Calculated properties

compound & space group & system & functional & result \\
\hline
Ca$_4$Al$_3$Si & Pmm2 & neutral H interstitial defect, supercell of 32 atoms & r²SCAN & density of states within about 0.4 eV of the Fermi level 0.501 states/eV per atom \\
Hf$_6$ZrTiN$_2$ & Fm$\bar{3}$m & - & MS-B86bl & density of states within about 0.4 eV of the Fermi level 0.879 states/eV per atom; energy of mixing from Hf3ZrN and Hf3TiN in the Pm-3m structure 8.430 meV/atom \\